According to r2SCAN+SOC, Be2Zn4Se2TeS3 (space group Cm) (remark: doubtful: it includes the strain energy of another functional's geometry) has a mixing energy relative to BeZn2SeTe2 and BeZn2SeS2 in the P3m1 structure of 5.322 meV/atom.